{"compound": "Au₃AlO₄", "space_group": "Cccm, orthorhombic", "method": "r²SCAN", "shear modulus of elasticity [GPa]": 24, "E [GPa]": 68}
{"compound": "Ti4CrMnInAl", "space_group": "P4/mmm", "method": "r²SCAN", "shear modulus of elasticity [GPa]": 60, "E [GPa]": 154}
{"compound": "Ca₃ZnCoO₆", "space_group": "R3̄c, rhombohedral", "method": "r2SCAN+U", "shear modulus of elasticity [GPa]": 68, "E [GPa]": 176}
{"compound": "Cr4MnFe2", "space_group": "I4/mmm", "method": "r²SCAN", "shear modulus of elasticity [GPa]": 85, "E [GPa]": 197}
{"compound": "half-Heusler LiMgBi", "space_group": "F-43m", "method": "r2SCAN+rVV10", "shear modulus of elasticity [GPa]": 10, "E [GPa]": 26}
{"compound": "VCrB2", "space_group": "Amm2", "method": "r²SCAN", "shear modulus of elasticity [GPa]": 236.9, "E [GPa]": 564}
{"compound": "Fe₃Co₂Si₂", "space_group": "P4̄m2, tetragonal", "method": "r²SCAN", "shear modulus of elasticity [GPa]": 98, "E [GPa]": 252}
{"compound": "MnInMoO₄", "space_group": "Imma, orthorhombic", "method": "r2SCAN+U", "shear modulus of elasticity [GPa]": 41, "E [GPa]": 115}